{"compound": "eta-carbide Mo₃Co₃C", "method": "DFT (r2SCAN)", "occupation n_4d per Mo atom": 5.2, "occupied Mo 4d band center relative to the Fermi level [eV]": -2.96, "occupation n_3d per Co atom": 7.7, "occupied Co 3d band center relative to the Fermi level [eV]": -2.85, "occupation n_2p per C atom": 3.2, "occupied C 2p band center relative to the Fermi level [eV]": -5.01}
{"compound": "Cs(NH3)OH", "space_group": "P21/c", "method": "r²SCAN+rVV10", "occupation n_5p per Cs atom": 5.9, "band center ε_5p − E_VBM of occupied Cs states [eV]": -7.03, "occupation n_2p per O atom": 5.2, "band center ε_2p − E_VBM of occupied O states [eV]": -1.12, "occupation n_2p per N atom": 4.4, "band center ε_2p − E_VBM of occupied N states [eV]": -4.04}
{"compound": "C10H6Cl4CuI2N2", "space_group": "C2/m", "method": "r²SCAN+rVV10", "occupation n_1s per H atom": 0.7, "band center ε_1s − E_VBM of occupied H states [eV]": -6.25, "occupation n_5p per I atom": 4.9, "band center ε_5p − E_VBM of occupied I states [eV]": -1.49, "occupation n_3p per Cl atom": 5.3, "band center ε_3p − E_VBM of occupied Cl states [eV]": -2.36}
{"compound": "monoclinic Ni₂VTe₃", "space_group": "P2₁/m, #11", "method": "r²SCAN+rVV10", "occupation n_5p per Te atom": 4.3, "occupied Te 5p band center relative to the Fermi level [eV]": -3.43}
{"compound": "Ba2Pd3CuGa4", "space_group": "P-4m2", "method": "DFT (r2SCAN)", "occupation n_4s per Ga atom": 1.4, "occupied Ga 4s band center relative to the Fermi level [eV]": -6.14, "occupation n_4p per Ga atom": 2.3, "occupied Ga 4p band center relative to the Fermi level [eV]": -2.54}
{"compound": "C8H12CuN6O6", "space_group": "P-1", "method": "r²SCAN+rVV10", "occupation n_2p per N atom": 3.5, "band center ε_2p − E_VBM of occupied N states [eV]": -5.00, "occupation n_1s per H atom": 0.5, "band center ε_1s − E_VBM of occupied H states [eV]": -6.66}
{"compound": "orthorhombic SrLa₃Au₂", "space_group": "Pmc2₁, #26", "method": "DFT (r2SCAN)", "occupation n_5d per La atom": 2.4, "occupied La 5d band center relative to the Fermi level [eV]": -1.46, "occupation n_4f per La atom": 0.1, "occupied La 4f band center relative to the Fermi level [eV]": -1.61, "occupation n_5d per Au atom": 9.5, "occupied Au 5d band center relative to the Fermi level [eV]": -4.86}
{"compound": "Ca2Zn4Ga3Al", "space_group": "P-4m2", "method": "DFT (r2SCAN)", "occupation n_3p per Al atom": 2.7, "occupied Al 3p band center relative to the Fermi level [eV]": -3.15}
{"compound": "Sc3Ge2", "space_group": "R-3", "method": "DFT (r2SCAN)", "occupation n_3d per Sc atom": 1.8, "occupied Sc 3d band center relative to the Fermi level [eV]": -1.77, "occupation n_4s per Ge atom": 1.4, "occupied Ge 4s band center relative to the Fermi level [eV]": -8.62, "occupation n_4p per Ge atom": 3.4, "occupied Ge 4p band center relative to the Fermi level [eV]": -2.43}
{"compound": "tetragonal La₂MgAg₄Sn₃", "space_group": "P-4m2, #115", "method": "DFT (r2SCAN)", "occupation n_5s per Sn atom": 1.5, "occupied Sn 5s band center relative to the Fermi level [eV]": -7.60, "occupation n_5p per Sn atom": 3.3, "occupied Sn 5p band center relative to the Fermi level [eV]": -2.39}
{"compound": "tetragonal NaMnAs", "space_group": "P4/nmm, #129", "method": "DFT (r2SCAN)", "occupation n_3d per Mn atom": 5.5, "band center ε_3d − E_VBM of occupied Mn states [eV]": -2.99, "occupation n_4s per As atom": 1.7, "band center ε_4s − E_VBM of occupied As states [eV]": -10.73, "occupation n_4p per As atom": 4.5, "band center ε_4p − E_VBM of occupied As states [eV]": -2.55}
{"compound": "La2Pd5Cu2In", "space_group": "P4/mbm", "method": "DFT (r2SCAN)", "occupation n_3d per Cu atom": 9.7, "occupied Cu 3d band center relative to the Fermi level [eV]": -3.26, "occupation n_5s per In atom": 1.2, "occupied In 5s band center relative to the Fermi level [eV]": -5.83, "occupation n_5p per In atom": 2.2, "occupied In 5p band center relative to the Fermi level [eV]": -2.46}
{"compound": "orthorhombic Ca₂Cu₃As₄", "space_group": "Ibam, #72", "method": "DFT (r2SCAN)", "occupation n_3d per Cu atom": 9.7, "occupied Cu 3d band center relative to the Fermi level [eV]": -3.47, "occupation n_4s per As atom": 1.7, "occupied As 4s band center relative to the Fermi level [eV]": -11.51, "occupation n_4p per As atom": 4.1, "occupied As 4p band center relative to the Fermi level [eV]": -3.65}
{"compound": "orthorhombic SrPtSn₂", "space_group": "Cmcm, #63", "method": "DFT (r2SCAN)", "occupation n_5d per Pt atom": 9.1, "occupied Pt 5d band center relative to the Fermi level [eV]": -3.57, "occupation n_5s per Sn atom": 1.5, "occupied Sn 5s band center relative to the Fermi level [eV]": -7.62, "occupation n_5p per Sn atom": 3.0, "occupied Sn 5p band center relative to the Fermi level [eV]": -2.88}
{"compound": "La2Rh3Si", "space_group": "R-3m", "method": "DFT (r2SCAN)", "occupation n_5d per La atom": 2.2, "occupied La 5d band center relative to the Fermi level [eV]": -2.98, "occupation n_4f per La atom": 0.3, "occupied La 4f band center relative to the Fermi level [eV]": -2.16, "occupation n_4d per Rh atom": 8.3, "occupied Rh 4d band center relative to the Fermi level [eV]": -2.70}
{"compound": "Na2YPuO6", "space_group": "R3", "method": "r²SCAN+U", "occupation n_2p per O atom": 4.7, "band center ε_2p − E_VBM of occupied O states [eV]": -1.70}
{"compound": "hexagonal Eu₂O₃", "method": "DFT (r2SCAN)", "occupation n_5d per Eu atom": 1.2, "band center ε_5d − E_VBM of occupied Eu states [eV]": -2.92, "occupation n_4f per Eu atom": 6.2, "band center ε_4f − E_VBM of occupied Eu states [eV]": -1.15, "occupation n_2p per O atom": 4.8, "band center ε_2p − E_VBM of occupied O states [eV]": -2.35}
{"compound": "C7H12N12O4S", "space_group": "P-1", "method": "r²SCAN+rVV10", "occupation n_2p per N atom": 3.1, "band center ε_2p − E_VBM of occupied N states [eV]": -5.09, "occupation n_3p per S atom": 2.7, "band center ε_3p − E_VBM of occupied S states [eV]": -4.17}
{"compound": "tetragonal Pd₄AgAl", "space_group": "P4/mmm, #123", "method": "DFT (r2SCAN)", "occupation n_4d per Pd atom": 9.4, "occupied Pd 4d band center relative to the Fermi level [eV]": -2.73, "occupation n_4d per Ag atom": 9.8, "occupied Ag 4d band center relative to the Fermi level [eV]": -4.28, "occupation n_3p per Al atom": 2.1, "occupied Al 3p band center relative to the Fermi level [eV]": -4.52}
{"compound": "orthorhombic CeCd₃As₃", "space_group": "Cmcm, #63", "method": "r²SCAN+rVV10", "occupation n_5d per Ce atom": 2.0, "occupation n_4f per Ce atom": 1.3, "band center ε_4f − E_VBM of occupied Ce states [eV]": -0.19, "occupation n_4d per Cd atom": 10, "band center ε_4d − E_VBM of occupied Cd states [eV]": -8.98, "occupation n_4s per As atom": 1.7}
{"compound": "monoclinic PdCuGa", "space_group": "C2/m, #12", "method": "DFT (r2SCAN)", "occupation n_4p per Ga atom": 2.4, "occupied Ga 4p band center relative to the Fermi level [eV]": -4.12}
{"compound": "monoclinic Ba₂CuPO", "space_group": "P2₁/m, #11", "method": "DFT (r2SCAN)", "occupation n_2p per O atom": 5.3, "band center ε_2p − E_VBM of occupied O states [eV]": -3.53}
{"compound": "triclinic C₁₄H₁₄CoN₂O₈", "space_group": "P-1, #2", "method": "r²SCAN+rVV10", "occupation n_2p per C atom": 2.5, "band center ε_2p − E_VBM of occupied C states [eV]": -6.20, "occupation n_2p per O atom": 4.8, "band center ε_2p − E_VBM of occupied O states [eV]": -4.68}
{"compound": "Sn(SCN)2", "space_group": "P-1", "method": "r²SCAN+rVV10", "occupation n_2p per N atom": 3.7, "band center ε_2p − E_VBM of occupied N states [eV]": -4.34, "occupation n_3p per S atom": 4.2, "band center ε_3p − E_VBM of occupied S states [eV]": -2.85}
{"compound": "SnHCl3", "space_group": "P21/c", "method": "r²SCAN+rVV10", "occupation n_5s per Sn atom": 1.9, "band center ε_5s − E_VBM of occupied Sn states [eV]": -4.18, "occupation n_5p per Sn atom": 1.4, "occupation n_1s per H atom": 0.4, "band center ε_1s − E_VBM of occupied H states [eV]": -5.73, "occupation n_3p per Cl atom": 5.4}
{"compound": "orthorhombic Sc₃ZnN", "space_group": "Cmmm, #65", "method": "DFT (r2SCAN)", "occupation n_3d per Sc atom": 1.8, "occupied Sc 3d band center relative to the Fermi level [eV]": -1.70, "occupation n_3d per Zn atom": 9.9, "occupied Zn 3d band center relative to the Fermi level [eV]": -6.66, "occupation n_2p per N atom": 4.3, "occupied N 2p band center relative to the Fermi level [eV]": -4.27}
{"compound": "tetragonal ScCrPt₄Ga₂", "space_group": "P4/mmm, #123", "method": "DFT (r2SCAN)", "occupation n_3d per Sc atom": 1.9, "occupied Sc 3d band center relative to the Fermi level [eV]": -3.53, "occupation n_3d per Cr atom": 5.0, "occupied Cr 3d band center relative to the Fermi level [eV]": -2.04, "occupation n_5d per Pt atom": 9.0, "occupied Pt 5d band center relative to the Fermi level [eV]": -4.12}
{"compound": "hexagonal Sc₄InGaC₂", "space_group": "P-6m2, #187", "method": "DFT (r2SCAN)", "occupation n_3d per Sc atom": 1.7, "occupation n_5s per In atom": 1.3, "occupied In 5s band center relative to the Fermi level [eV]": -4.80, "occupation n_5p per In atom": 2.3, "occupied In 5p band center relative to the Fermi level [eV]": -1.90, "occupation n_4s per Ga atom": 1.4}
{"compound": "orthorhombic MnCo₂Ni₅", "space_group": "Fmm2, #42", "method": "DFT (r2SCAN)", "occupation n_3d per Mn atom": 5.7, "occupied Mn 3d band center relative to the Fermi level [eV]": -2.70, "occupation n_3d per Co atom": 7.7, "occupied Co 3d band center relative to the Fermi level [eV]": -2.93, "occupation n_3d per Ni atom": 8.8, "occupied Ni 3d band center relative to the Fermi level [eV]": -2.42}
{"compound": "monoclinic Sr₂CeZrO₆", "space_group": "P2₁/c, #14", "method": "DFT (r2SCAN)", "occupation n_5d per Ce atom": 1.5, "band center ε_5d − E_VBM of occupied Ce states [eV]": -2.21, "occupation n_4f per Ce atom": 0.9, "band center ε_4f − E_VBM of occupied Ce states [eV]": -0.85, "occupation n_4d per Zr atom": 1.8, "band center ε_4d − E_VBM of occupied Zr states [eV]": -2.37}
{"compound": "monoclinic C₁₂H₁₄I₂N₂Zn", "space_group": "C2/c, #15", "method": "r²SCAN+rVV10", "occupation n_2p per C atom": 2.9, "band center ε_2p − E_VBM of occupied C states [eV]": -4.36, "occupation n_5p per I atom": 5.6, "band center ε_5p − E_VBM of occupied I states [eV]": -0.92}
{"compound": "rhombohedral Cs₂Cu₃ZnF₁₂", "space_group": "R-3m, #166", "method": "DFT (r2SCAN)", "occupation n_2p per F atom": 5.7, "occupied F 2p band center relative to the Fermi level [eV]": -3.87}